{"compound": "BeCu₂SiS₄", "space_group": "I4̄2m", "method": "r2SCAN", "mean electron mass [m_e]": 0.56}
{"compound": "UGa₂TlBr₈", "space_group": "P2/m", "method": "r2SCAN+rVV10", "mean electron mass [m_e]": 17.00}
{"compound": "MgBi₄S₇", "space_group": "Cm", "method": "r2SCAN+rVV10", "mean electron mass [m_e]": 0.28}
{"compound": "K₂HfO₆H₆", "space_group": "R3̄", "method": "r2SCAN+rVV10", "mean electron mass [m_e]": 0.48}
{"compound": "CaBeSbH", "space_group": "P3m1", "method": "r2SCAN", "mean electron mass [m_e]": 0.51}
{"compound": "NiFrCl₃", "space_group": "P6₃/mmc", "method": "r2SCAN+U+rVV10", "mean electron mass [m_e]": 14.00}
{"compound": "Ce₂CN₃Cl", "space_group": "Cmmm", "method": "r2SCAN", "mean electron mass [m_e]": 5.50}
{"compound": "TlS₂AtO₈", "space_group": "C2/m", "method": "r2SCAN", "mean electron mass [m_e]": 2.00}
{"compound": "MoMnN₂", "space_group": "Pbcm", "method": "r2SCAN", "mean electron mass [m_e]": 0.85}
{"compound": "MnTiO4", "space_group": "I-4m2", "method": "r2SCAN+U", "mean electron mass [m_e]": 0.33}
{"compound": "AcBrClF", "space_group": "R3m", "method": "r2SCAN+rVV10", "mean electron mass [m_e]": 0.83}
{"compound": "GaK₃Te₃", "space_group": "P2₁/c", "method": "r2SCAN+rVV10", "mean electron mass [m_e]": 0.91}
{"compound": "AgMgAcP₂", "space_group": "P3m1", "method": "r2SCAN", "mean electron mass [m_e]": 0.62}
{"compound": "BGGS", "space_group": "P1", "method": "r2SCAN", "mean electron mass [m_e]": 1.20}
{"compound": "Al₃GdEuO₇", "space_group": "P2₁", "method": "r2SCAN", "mean electron mass [m_e]": 0.77}
{"compound": "Ba₂Sc₂B₄O₁₁", "space_group": "C2/c", "method": "r2SCAN", "mean electron mass [m_e]": 2.10}
{"compound": "zinc tetraphosphide", "space_group": "P4₁2₁2", "method": "r2SCAN", "mean electron mass [m_e]": 1.50}
{"compound": "TiMnTlCl₆", "space_group": "Cc", "method": "r2SCAN+U+rVV10", "mean electron mass [m_e]": 11.00}
{"compound": "Ba₃Se₂O₆Br₂", "space_group": "C2/c", "method": "r2SCAN", "mean electron mass [m_e]": 1.10}
{"compound": "Sr₄PI₅", "space_group": "C2/m", "method": "r2SCAN+rVV10", "mean electron mass [m_e]": 0.58}
{"compound": "C12H12BrNO5", "space_group": "P21", "method": "r2SCAN+rVV10", "mean electron mass [m_e]": 6.00}
{"compound": "C₂₀H₁₂F₆O₄", "space_group": "P1̄", "method": "r2SCAN+rVV10", "mean electron mass [m_e]": 5.90}
{"compound": "Na2BaU2S7", "space_group": "I4/mmm", "method": "r2SCAN+rVV10", "mean electron mass [m_e]": 7.60}
{"compound": "InCdF₅", "space_group": "C2/c", "method": "r2SCAN", "mean electron mass [m_e]": 0.46}
{"compound": "YHo₃N₄", "space_group": "Pm3̄m", "method": "r2SCAN", "mean electron mass [m_e]": 0.20}
{"compound": "Ni₂BaS₃", "space_group": "P4₁2₁2", "method": "r2SCAN", "mean electron mass [m_e]": 1.30}
{"compound": "BaAgC₂O₆", "space_group": "C2/c", "method": "r2SCAN", "mean electron mass [m_e]": 4.20}
{"compound": "Pa₂SeCl₈", "space_group": "C2/m", "method": "r2SCAN+rVV10", "mean electron mass [m_e]": 17.00}
{"compound": "AgYSrF₆", "space_group": "P3̄1c", "method": "r2SCAN", "mean electron mass [m_e]": 0.65}
{"compound": "Ca2AsP", "space_group": "P-6m2", "method": "r2SCAN+rVV10", "mean electron mass [m_e]": 0.38}
{"compound": "Rb2VBr4", "space_group": "I4/mmm", "method": "r2SCAN+U+rVV10", "mean electron mass [m_e]": 1.50}
{"compound": "C₂₁H₁₆O₃", "space_group": "P2₁", "method": "r2SCAN+rVV10", "mean electron mass [m_e]": 23.00}